DFT results

Compound; Functional; Remark; Adsorption energy referenced to the isolated gas-phase atom (negative if bound) [eV]
Mo monomer on Al(111) with a quarter of the first-layer atoms replaced by Ru; DFT (PBEsol); "the same calculation in r2SCAN+rVV10 missed its lab check on metal adatoms; a lower site may have been missed; the adatom is metastable, as it's lower once it enters or rearranges the surface; the adatom is partly embedded, or the surface buckles under it; functionals disagree on its spin; the added element's arrangement is assumed"; -5.331